Calculated properties

monoclinic Zn2Cd2Se3Te (space group #8) by Stillinger-Weber (force field) → lowest optical-branch frequency at the BZ center (negative for an imaginary mode) 65.75 1/cm
monoclinic Zn2Mg2STe3 (space group #8) by DFT-PBEsol → lowest optical-branch frequency at the BZ center (negative for an imaginary mode) 39.01 1/cm